First-principles data

We ran r2SCAN meta-GGA on LaPdP (space group I41md) and found that its density of states within about 0.2 eV of the Fermi level is 0.350 states/eV per atom.
We ran DFT-LDA on Lu4CS3 (space group I4/mmm, tetragonal) (in the Sc4CS3 lattice) and found that its density of states within about 0.2 eV of the Fermi level is 0.257 states/eV per atom.